DFT results

Crystal; Space group; System; Method; Remark; Result
monoclinic Ag₂H₆N₂IBr; Pm, monoclinic; -; PBEsol; -; "hole mass (harmonic mean over directions) 1.563 m_e; shear modulus (Hill average) 5.09 GPa; Young's modulus (Hill average) 13.03 GPa; highest zone-centre vibration of the computed cell 3357 cm⁻¹; energy of mixing from AgH3NBr and AgH3NI in the P21/m structure 2.741 meV/atom; Poisson's ratio (Hill average) 0.281"
D019 Ni₃In; -; +3% biaxial strain in the (11-20) plane; r2SCAN; -; net magnetic moment 0.23 μB/atom
orthorhombic SrO₃; Aea2, orthorhombic; +3% shear strain between [100] and [010]; PBEsol; -; calculated band gap 2.25 eV
orthorhombic Li₃NbO₄; Imm2, orthorhombic; -; PBEsol; -; formation energy -2.23 eV/atom
tetragonal InGa₂Sb₃; I-4m2, tetragonal; at 1 GPa; r²SCANh; -; calculated smallest direct gap 0.665 eV
orthorhombic PdSiSO₂; Pmma, orthorhombic; at 4 GPa; PBEsol+DMFT; -; "largest lasting moment of a d shell in the paramagnet 0.018 μB; largest instantaneous moment of a d shell 0.832 μB"
hexagonal Rh₂Cu₃Al₃; P-62m, hexagonal; -; optB88-vdW; -; density of states within about 0.2 eV of the Fermi level 0.302 states/eV per atom
trigonal TaWTi₂S₈; P3m1, trigonal; -; rVV10; -; lowest optical phonon at the zone centre (negative if imaginary) 14.65 cm⁻¹
Na2SrSnTe4; I-42m; -; HSE06; without LO-TO splitting; highest zone-center phonon frequency 190 cm-1
cubic CoPSe; P2₁3, cubic; -; r2SCAN; -; volume 14.5 Å³/atom
orthorhombic Hf₂N₂Te; Immm, orthorhombic; -; PBEsol; doubtful; static dielectric constant 28.3
tetragonal IrNiSb; P4/nmm, tetragonal; -; HSE06; -; formation energy -0.12 eV/atom
monoclinic SrSnTe₂; Cm, monoclinic; -; PBEsol; without LO-TO splitting; highest zone-center phonon frequency 143 cm-1
Na2GeBr4; Cmmm; -; r2SCAN; -; "density 3.527 g/cm³; mean distance to the nearest neighbour 2.867 Å; lattice constant a 8.444 Å; lattice constant b 11.88 Å; lattice constant c 4.114 Å; mean distance from the Ge site to its 6 nearest neighbours 2.837 Å"
MgZn2SeTe2; I-4m2; -; HSE06; doubtful: two programs disagree under PBEsol; lattice constant c 18.43 Å
hexagonal WC; P-6m2, hexagonal; -; PBEsol; -; density of states within about 0.2 eV of the Fermi level 0.147 states/eV per atom
tetragonal YGaN₂; I-42d, tetragonal; -; mTASK; -; hole mass (harmonic mean over directions) 1.165 m_e
trigonal CsRbSeF₆; P3m1, trigonal; -; HSE06; -; lowest optical phonon at the zone centre (negative if imaginary) 49.66 cm⁻¹
orthorhombic Ca₂Mg₂SnGe; Imma, orthorhombic; -; r2SCAN; -; "density 3.461 g/cm³; mean distance to the nearest neighbour 2.951 Å; lattice constant a 6.377 Å; lattice constant b 6.408 Å; lattice constant c 15.03 Å; mean distance from Sn to its 9 nearest neighbours 3.115 Å"
trigonal SnPAsO₆; P312, trigonal; -; SOGGA; -; "hole mass (harmonic mean over directions) 0.542 m_e; shear modulus (Hill average) 62.98 GPa; Young's modulus (Hill average) 164.3 GPa; elastic constant C11 310.9 GPa; elastic constant C12 124.2 GPa"
monoclinic Zn₂Cd₄Te₅Se; Cm, monoclinic; -; WC; -; calculated band gap 0.55 eV
trigonal HfRuI₆; P-31m, trigonal; +0.75% biaxial strain in the (0001) plane; HSE06+D3; -; strain normal to the (0001) plane -0.110 %
rhombohedral AlSnSbTe₄; R3m, rhombohedral; -; rVV10; -; density of states within about 0.2 eV of the Fermi level 0.097 states/eV per atom
orthorhombic TiNb₂; Cmmm, orthorhombic; -; r2SCAN; -; volume 17.7 Å³/atom